Cu<sub>3</sub>S<sub>3</sub>Sc (R-3, #148) | PBE | calculated E<sub>g</sub> (direct) 1.141 eV [measured: Cu3S3Sc (trigonal, P-3): band gap = 1.86 eV (thermal gap from conductivity)]
HfW2TiO8 (Pmmm), -2.4% biaxial strain in the (010) plane | r2SCAN | volume 11.0 Å^3/atom